{"formula": "ordered Sn0.25Ge0.25Si0.5O2", "sg": "C2", "case": "-2.4% isotropic strain within the (100) plane", "xc": "MACE-MPA-0 (machine-learned potential)", "energy relative to the unstrained cell [meV/atom]": 2.283, "mean in-plane stress, positive in tension [GPa]": -0.915}